Computed values

GeO₂ (P3₁21) (external pressure of 6 GPa) was studied in PW91, where its enthalpy relative to the P6222 structure equals -186.4 meV/atom. α-cristobalite-type CO₂ (external pressure of 9 GPa) was studied in r2SCAN+D3(BJ)-ATM, where its enthalpy relative to the P6222 structure equals -298.2 meV/atom.